Crystal	Space group	Case	Functional	Calculated direct band gap [eV]
β-O₂Pt	-	uniaxial strain ∥ [001]: -1.5%	DD-r2SCANH	1.497
N₂SnSr	I-42d	-	DD-PBE0	2.396